DFT results

| Formula | Case | Functional | Result |
|---|---|---|---|
| gas-phase protonolysis TS for MoO₂BrF + HF → MoO₂F₂ + HBr | singlet pathway | ωB97X-D3(BJ) | magnitude of the imaginary frequency 611 cm-1; total Hirshfeld charge on the first reactant's atoms 0.09 e |
| the transition state of the gas-phase protolysis MoCl2F2 + HF → MoClF3 + HCl | triplet path | ωB97X-D3(BJ) | magnitude of the imaginary frequency 112 cm-1; total Hirshfeld charge on the first reactant's atoms -0.07 e; net spin population on the first reactant's atoms 1.97 |